HSE06 ΔSCF on r²SCAN+rVV10 geometries predicts that a Zr atom (in Cl2Zr; bonded to 2 Cl, and to 2 O of the surface) of the adsorbed product of the step O-H* + O-ZrCl3* → (O)2ZrCl2* + HCl (earlier: ZrCl4 binds at O-H and loses Cl as HCl) on hydroxylated α-cristobalite SiO₂(101) (single silanols, 4.9 OH/nm²) (coverage 0.61 per nm²) (remark: its lab check passed, but had no case like this; its calibration, in a metal, may not carry over; the product may have lower forms; less sure for a transition metal in a compound) has an EB(Zr 3d5/2) (adsorbate-free surface E_vac = 0, calibrated to one experimental line) of 188.57 eV.